Simulation summary

Within the Wannier-Mott model (on r2SCAN's masses and permittivity), CsLuCdTe3 (Cmcm) (remark: by the Wannier-Mott model) is found to have a first singlet exciton binding energy using G0W0 levels of 0.088 eV.